crystal	space group	system	functional	remark	energy relative to the P-3m1 ordering with 0% unlike pairs [meV/atom]
HfVAlC	P-3m1	P-3m1 order with 25% unlike pairs	LDA (VWN)	doubtful: it includes the strain energy of another functional's geometry	8.989